First-principles data

- xenotime O4PY (I41/amd): r2SCAN+rVV10 enthalpy of formation -3.36 eV per atom
- Y2O3 (P6/mmm), neutral Y vacancy, 30-atom cell: DFT (LDA) net magnetic moment of the simulation cell (spin only) 2.942 μ_B, maximum atom-resolved spin moment 0.217 μ_B
- Mg3Sb2 (P-3m1), Li substituting for Mg (7-fold site), 1 in 18: DFT (PBEsol) lattice parameter a 4.553 Å, length of lattice vector c 7.130 Å, mean dopant–neighbour distance over the 7 closest atoms 2.991 Å, ΔV_atom/V_atom -0.786 %
- rhombohedral C4MoZr3 (R-3m), neutral missing C atom (VC) (next to 6 Zr), simulation box of 32 atoms: DFT (r2SCAN) electronic density of states near the Fermi level (within about 0.4 eV) 0.256 states/eV per atom
- rhombohedral AsHg2I(11-20) (R3m), slab thickness = 6.7 Å: DFT (PBE) conduction band minimum below the vacuum level 3.27 eV
- Zn4HfSnO8 (F-43m): DFT (PBEsol) enthalpy of formation -1.87 eV per atom
- monoclinic GeLi2O5Si (Cc): SevenNet-0+D3(BJ) (machine-learned potential) arithmetic mean of the Voigt and Reuss shear moduli 37.56 GPa, Hill-averaged Young's modulus 95.71 GPa, highest phonon frequency at q = 0 for the cell used in the calculation 1043 cm^-1, mixing energy relative to Li2Si2O5 and Li2Ge2O5 in the Ccc2 structure 3.914 meV atom⁻¹, Poisson's ratio from the Hill-averaged bulk and shear moduli 0.274, aggregate compressional wave velocity V_P 6.353 km/s
- L12 Fe3Ge(111), slab thickness = 8.4 Å: MACE-MPA-0 (machine-learned potential) surface formation energy 1.62 J/m2
- ε-OTi: DFT (LDA) computed band gap 0.00 eV
- monoclinic NiPt3Si4(010) (P21/m), slab thickness = 5.3 Å: DFT (r2SCAN) electronic density of states near the Fermi level (within about 0.2 eV) 0.423 states/eV per atom
- Cd6Te5Se (P31m), (10-10) surface, 13.9 Å film: PET-OMat-S+D3(BJ) (machine-learned potential) surface formation energy 0.33 J/m2
- AuSe (C2/m), (010) surface, 5.6 Å film: DFT (PBEsol) average distance from each atom to its closest neighbor 2.462 Å, z_max − z_min of the slab's atomic positions 4.195 Å, separation of the closest pair of atoms 2.404 Å